First-principles data

Compound	Space group	Theory	Result
Fe3Ni2Pd	Cmmm	r²SCAN	C44 107 GPa; C55 107 GPa; C66 135 GPa
LaCu6Ge2	P4/mmm	r²SCAN	minimum Cu–Ge interatomic distance 2.44 angstrom; nearest-neighbour spacing d(Cu–Cu) 2.49 angstrom; minimum La–Ge interatomic distance 3.23 angstrom
BiGaRh2S6	P2_1/m	r²SCAN	effective mass of electrons 0.88 mₑ
SrMg11Ni	C2/m	r²SCAN	heat of formation -0.02 eV/atom
BaCu2H4	Cc	r²SCAN	occupation n_5p per Ba atom 6.0; occupied Ba 5p band center relative to the valence band maximum -13.56 eV; occupation n_3d per Cu atom 9.8; occupied Cu 3d band center relative to the valence band maximum -2.47 eV; occupation n_1s per H atom 1.5; occupied H 1s band center relative to the valence band maximum -4.50 eV
La3Mg2Au2Si4	Immm	r²SCAN	C11 136 GPa; C12 45.1 GPa; C13 43.9 GPa; C22 167 GPa; C23 55.4 GPa; C33 163 GPa
TaMnFeCo	F-43m	r²SCAN	local magnetic moment on Ta -0.35 μB; local magnetic moment on Mn 3.30 μB; local magnetic moment on Fe 1.37 μB; local magnetic moment on Co 1.21 μB
ZrCuSiP	P4/nmm	r²SCAN	occupation n_4d per Zr atom 3.2; occupied Zr 4d band center relative to the Fermi level -3.22 eV; occupation n_3d per Cu atom 9.7; occupied Cu 3d band center relative to the Fermi level -4.04 eV; occupation n_3p per Si atom 2.8; occupied Si 3p band center relative to the Fermi level -3.90 eV
LiBa4Pa3S12	Im-3m	r²SCAN+rVV10	occupied S 3p band center relative to the valence band maximum -1.91 eV
NbAg4Zn5	P4/mmm	r²SCAN	EFG Vzz (Nb) 6.08 ×10²¹ V/m²; electric field gradient asymmetry η at the niobium nucleus 0.00; magnitude of the Nb quadrupole coupling constant 47.0 MHz; highest NQR transition frequency for Nb 7.84 MHz
Sr7CaMn5Ti3O24	Cm	HSE06	size of the largest magnetic moment inside any manganese atomic sphere 2.58 μB
Hg2CdS3	Cmc2_1	r²SCAN+rVV10	average Hg Bader charge 0.60 e; average Cd Bader charge 0.94 e; average S Bader charge -0.71 e
La3AmZr4O14	R-3m	r²SCAN	effective mass of conduction electrons within the a–b plane 15 mₑ
CsCd4As3	R-3m	r²SCAN+rVV10	abs. cross section per particle volume (small sphere in water, 400–700 nm) 7.6 μm²/μm³; abs. cross section per particle volume (small sphere in water, 700–1350 nm) 2.5 μm²/μm³
Ag3Te	I4/mmm	r²SCAN	nearest-neighbour spacing d(Ag–Ag) 2.87 angstrom; minimum Ag–Te interatomic distance 2.95 angstrom
Y6Pt13Ga4	Im-3m	r²SCAN	mean Y Bader volume 14.5 Å³; mean Pt Bader volume 22.2 Å³; mean Ga Bader volume 13.3 Å³